At the rev-vdW-DF2 level, the band of the rock of CH3 bonded to N (mixed with the antisymmetric N-C stretch of CH3 bonded to N; the 3rd highest in wavenumber of 3 such; 6 modes per cell) at the reacting site after the step B-O-H* + Hf(NMe2)4 → B-O-Hf(NMe2)3* + HNMe2 (earlier: BCl3 binds at O-H and loses Cl as HCl, then H2O replaces the grafted group's Cl with OH, releasing HCl (twice)) on α-cristobalite SiO₂(101) surface with 4.9 single silanol groups per nm² (lateral cell size 1.6 nm²) (remark: such values missed their lab check in r2SCAN+rVV10; the product may have lower forms) shows a mean harmonic wavenumber weighted by IR intensity of 1047 1/cm.